Simulation summary

* interstitial Ga atom in hydrogenated amorphous carbon (a-C:H) containing 36 at.% H, net charge +1, Fermi energy at midgap, cell average over ground-state sites: HSE06 on r²SCAN geometries (remark: not checked against measurements; the glass is a bond-switching model; the glass settled further in some cells) solution energy relative to an isolated Ga atom 0.13 eV
* interstitial Na atom in porous organosilicate glass (SiCOH) with two methyls per three Si atoms, charge state 0, averaged over the lowest-energy site in each cell: r²SCAN+rVV10 on r²SCAN geometries (remark: not checked against measurements; the glass is a bond-switching model) E_sol vs. bulk Na 0.68 eV, solution energy relative to an isolated Na atom -0.45 eV
* interstitial Cu in amorphous SiO2, charge state 0, averaged over the lowest-energy site in each cell: r²SCAN+rVV10 on r²SCAN geometries (remark: not checked against measurements; a learned potential made the glass) E_sol vs. bulk Cu 3.43 eV, solution energy relative to an isolated Cu atom -0.70 eV
* copper dialuminide (CuAl2) in I4/mcm, Hf_{Cu}, rich limits from the elemental reference phases or the onset of spontaneous vacancy formation, neglecting secondary compound phases: PBEsol on r²SCAN geometries (remark: not checked against measurements) solution energy of Hf under Cu-rich conditions, relative to bulk Hf 1.94 eV, solution energy of Hf under Al-rich conditions, relative to bulk Hf 1.41 eV
* hydrogenated amorphous carbon (a-C:H) with 36% H (modelled as C96H54), one HF molecule, at one cell's lowest site, centred 2.1 Å from the nearest atom of the undisturbed glass, closest contact H to C 1.95 Å: r²SCAN on r²SCAN+rVV10 geometries (remark: not checked against measurements; the glass is a bond-switching model) insertion energy (from the gas phase, negative when bound) -0.29 eV
* OSG (SiCOH) with two methyl groups per three Si atoms (modeled as Si27C18O45H54), one CO molecule, at the minimum-energy site of one simulation cell, centre 2.84 Å from the closest atom of the guest-free glass, closest contact O···H = 2.72 Å: r²SCAN+rVV10 (remark: not checked against measurements; the glass is a bond-switching model) insertion energy (from the gas phase, negative when bound) -0.28 eV, ZPE term in the dissolution energy 0.03 eV
* zirconium diboride (ZrB2) in P6/mmm, Al_{Zr}: PBEsol on r²SCAN geometries (remark: not checked against measurements; may not be converged with the cell's size) solution energy of Al relative to bulk Al and bulk Zr 3.56 eV
* an extra Ge atom in fluorosilicate glass (SiOF) with 7% F, charge +2, Fermi level at mid-gap, mean over cells' lowest sites: r2SCAN (remark: not checked against measurements; the glass is a bond-switching model) E_sol vs. bulk Ge 4.28 eV, solution energy relative to an isolated Ge atom 0.40 eV
* tantalum (Ta) in Im-3m, C_{i}, C in its ground-state site, adjacent to 6 Ta, carbon reference state: diamond: r²SCAN+rVV10 on rescaled r²SCAN geometries (remark: the same calculation in r2SCAN missed its lab check on heats of solution) heat of solution without zero-point correction -1.24 eV
* interstitial Co in amorphous SiO2, net charge +1, Fermi energy at midgap, cell average over ground-state sites: HSE06 on r²SCAN geometries (remark: not checked against measurements; a learned potential made the glass) solution energy relative to an isolated Co atom -1.81 eV
* tantalum carbide (TaC) in Fm-3m, one N atom captured by the C monovacancy, N coordinated by 6 Ta, vacancy formation energy included, N from NH3 releasing H2, removed C referenced to elemental C: RPBE on rescaled r²SCAN geometries (remark: not checked against measurements) heat of solution without zero-point correction 0.58 eV, solution energy E_sol with r²SCAN ZPE 0.15 eV
* Nb2N in P-31m, Si on N's site, the lowest of the inequivalent sites: optB86b-vdW on r²SCAN geometries (remark: not checked against measurements) heat of solution of silicon (references: bulk Si, N2) 4.78 eV
* molybdenum mononitride (MoN) in Pnma, Al_{Mo}: optB86b-vdW on r²SCAN geometries (remark: not checked against measurements; the perfect host can distort, which makes this less sure) solution energy of Al relative to bulk Al and bulk Mo -0.33 eV
* tungsten disilicide (WSi2) in I4/mmm, Ti_{i}: PBEsol on r²SCAN geometries (remark: not checked against measurements; may not be converged with the cell's size) impurity formation energy of Ti with μ_Ti = E_bulk(Ti) 6.58 eV
* titanium nitride (TiN) in Fm-3m, one I atom captured by the N monovacancy, I neighbouring 6 Ti and 12 N, vacancy creation included, I from HI precursor giving off H2, N removed to its elemental phase: r²SCAN+rVV10 on rescaled r²SCAN geometries (remark: not checked against measurements; the small cell strains the trapped impurity, raising its energy) heat of solution without zero-point correction 11.60 eV, solution energy E_sol with r²SCAN ZPE 11.63 eV
* densified a-SiO2, one CO molecule, at the minimum-energy site of one simulation cell, centre 2.85 Å from the closest atom of the guest-free glass, closest contact C···O = 2.77 Å: rev-vdW-DF2 on r²SCAN+rVV10 geometries (remark: not checked against measurements; the glass is a bond-switching model) insertion energy (from the gas phase, negative when bound) -0.10 eV
* niobium carbide (NbC) in Fm-3m, Al_{Nb}, rich limits from the elemental reference phases or the onset of spontaneous vacancy formation, neglecting secondary compound phases: r2SCAN (remark: not checked against measurements) solution energy of Al under Nb-rich conditions, relative to bulk Al 0.52 eV, solution energy of Al under C-rich conditions, relative to bulk Al 0.45 eV
* a-Si:H with 10 at.% H (H12Si108 model), one triplet O2 molecule, at the minimum-energy site of one simulation cell, centre 2.22 Å from the closest atom of the guest-free glass, closest contact O···H = 2.35 Å: rev-vdW-DF2 on r²SCAN+rVV10 geometries (remark: not checked against measurements; a learned potential made the glass; the search can miss sites where the gas takes an electron or reacts; for the intact gas, which may also react with the glass) insertion energy (from the gas phase, negative when bound) -0.09 eV
* borophosphosilicate glass with three B and two P to 14 Si (modelled as Si28B6P4O75), one HCl molecule, at one cell's lowest site, centred 2.9 Å from the nearest atom of the undisturbed glass, closest contact H to O 1.61 Å: r²SCAN+rVV10 (remark: not checked against measurements; the glass is a bond-switching model; for the intact gas, which may also react with the glass) insertion energy (from the gas phase, negative when bound) -0.54 eV, ZPE term in the dissolution energy 0.05 eV
* ditantalum nitride (Ta2N) in P-31m, Ti_{Ta}: optB86b-vdW on r²SCAN geometries (remark: not checked against measurements) solution energy of Ti relative to bulk Ti and bulk Ta -0.88 eV
* an extra Ru atom in organosilicate glass (SiCOH) with two methyl groups to three Si, charge +2, Fermi level at mid-gap, mean over cells' lowest sites: r²SCAN+rVV10 on r²SCAN geometries (remark: not checked against measurements; the glass is a bond-switching model) E_sol vs. bulk Ru 6.96 eV, solution energy relative to an isolated Ru atom 0.29 eV
* tantalum disilicide (TaSi2) in P6222, one F atom captured by the Si monovacancy, F coordinated by 1 Si and 1 Ta, vacancy formation energy included, F referenced to F2 gas and removed Si to elemental Si: r²SCAN+rVV10 on rescaled r²SCAN geometries (remark: not checked against measurements) heat of solution without zero-point correction 0.11 eV, solution energy E_sol with r²SCAN ZPE 0.13 eV
* iridium (Ir) in Fm-3m, Cl_{i}, energetically preferred site, Cl with 4 neighboring Ir, referenced to Cl2 gas: r²SCAN+rVV10 on rescaled r²SCAN geometries (remark: not checked against measurements; the small cell strains the interstitial, raising its energy) heat of solution without zero-point correction 8.23 eV, solution energy E_sol with r²SCAN ZPE 8.30 eV
* non-crystalline Al3O3N, one He atom, at the minimum-energy site of one simulation cell, centre 2.54 Å from the closest atom of the guest-free glass, closest contact He···O = 2.57 Å: rev-vdW-DF2 on r²SCAN+rVV10 geometries (remark: not checked against measurements; a learned potential made the glass) insertion energy (from the gas phase, negative when bound) 0.14 eV